formula & system & method & remark & ⁷¹Ga quadrupole coupling constant (C_Q) [MHz] \\
\hline
amorphous InGaZnO4 cooled from the melt at 270 K/ps & Ga atom (bonded to 4 O; 3.00 Å from the defect) at interstitial H (charge -1; as H on metal; nearest metals Zn at 1.7 Å, In at 1.8 Å, Ga at 3.0 Å, Zn at 3.0 Å and Ga at 3.5 Å) & LAK on r²SCAN geometries & such values missed their lab check; a learned potential made the glass; usually not the lowest form at this charge & 12.1 \\